Simulation summary

HISS run on nitrogen incorporated in place of oxygen in the amorphous InGaZnO4 network, O site originally coordinated by Ga (1.83 Å) and three In (2.11, 2.18 and 2.27 Å) (remark: a learned potential made the glass; not checked against measurements, and a related check on crystals missed; a single hole may be bound too weakly; one site in one model) finished: effective correlation energy U_eff = -0.40 eV